Within r2SCAN meta-GGA, an In atom (with a share of the trapped electrons; neighbours O at 2.07, 2.18, 2.26 and 2.29 Å; nearest metal Ga at 2.70 Å; 1.71 Å from the defect) at an O vacancy (charge 0; the missing O was bonded to 2 In and 1 Ga; nearest metals Ga at 1.6 Å, In at 1.7 Å, In at 2.2 Å, Zn at 2.7 Å and Ga at 2.7 Å) in amorphous In-Ga-Zn oxide (In:Ga:Zn = 1:3:2) (remark: not checked against measurements; a learned potential made the glass; with the core hole its sign may differ) is found to have a ΔEB(In 1s, initial state) with respect to the pristine-film In average of 0.56 eV and an initial-state contribution to the In 1s binding energy shift, referenced to the same atom with no defect present of 0.16 eV.